{"formula": "orthorhombic SnAl5Fe4Mn2", "sg": "Imm2", "xc": "r2SCAN", "mean distance from Al to its 6 nearest neighbours [Å]": 2.569}
{"formula": "monoclinic VAlO4", "sg": "C2/m", "xc": "HSE06", "mean distance from Al to its 6 nearest neighbours [Å]": 1.889}